Simulation summary

| Compound | System | Theory | Shortest intermolecular C···C distance [Å] |
|---|---|---|---|
| solid Nb2Sr(dmae)2(C2H6O)2(OEt)10 (C2H6O has SMILES CCO) | molecular crystal, space group Pbcn, 4 formula units per primitive cell, an ordered model of a disordered crystal | rev-vdW-DF2 | 3.63 |